LaYO2 (R-3m, No. 166)
functional: r2SCAN
stiffness coefficient c11: 143 GPa
stiffness coefficient c12: 63.0 GPa
stiffness coefficient c13: 70.4 GPa
stiffness coefficient c33: 218 GPa
stiffness coefficient c44: 41.8 GPa
stiffness coefficient c14: -11.3 GPa